Calculated properties

When Ta5Mo2 in R-3m is calculated with HSE06, the E_form is -0.14 eV/atom.

We ran PET-OMat-S (machine-learned potential) on Mg₂RhAl₃ in R-3m, No. 166 and found that its E_form is -0.42 eV/atom.

When SnGePb₃Si₃ in Cm, No. 8 is calculated with SCAN, the E_form is 0.31 eV/atom.

When Cu₂ZnSiS₃Se in Cm, No. 8 is calculated with SCAN+rVV10 (remark: doubtful: it includes the strain energy of another functional's geometry), the E_form is -0.63 eV/atom.

When Cu₅AuAg₂In₆Sn₂ in Fmm2, No. 42 is calculated with PET-MAD-S 1.6 (machine-learned potential), the E_form is 0.03 eV/atom.

We ran r²SCAN on Mo₈Co₅Ir₃ in Fmm2, No. 42 and found that its E_form is -0.01 eV/atom.

We ran SCAN+rVV10 on Cd₃Zn₂SeTe₄ in R3m, No. 160 (remark: doubtful: it includes the strain energy of another functional's geometry) and found that its E_form is -0.46 eV/atom.

When V₂MoMn in Pmma, No. 51 is calculated with HSE06, the E_form is 0.20 eV/atom.

We ran optPBE-vdW on BaBi2O6 in Fddd (remark: doubtful: it includes the strain energy of another functional's geometry) and found that its E_form is -1.50 eV/atom.

We ran MACE-MPA-0 (machine-learned potential) on Ac₄Cu₂Ag₂O₄SeS₃ in Fmm2, No. 42 and found that its E_form is -2.05 eV/atom.

We ran GGA-PBEsol on FeCo₈ in I4/mmm, No. 139 and found that its E_form is 0.02 eV/atom.

When LaY4Al5 in P4/mmm is calculated with HSE06 (remark: doubtful: it includes the strain energy of another functional's geometry), the E_form is -0.48 eV/atom.

We ran HSE06 on In₅Al₂N₃As₄ in R3m, No. 160 and found that its E_form is -0.06 eV/atom.

When IrAsTe in P2₁3, No. 198 is calculated with vdW-DF2, the E_form is -0.18 eV/atom.

When BaAgCuSb₂ in P4/nmm, No. 129 is calculated with GGA-PBEsol, the E_form is -0.53 eV/atom.

We ran GGA-PBEsol on K₂CdGeSe₄ in I-4, No. 82 and found that its E_form is -0.76 eV/atom.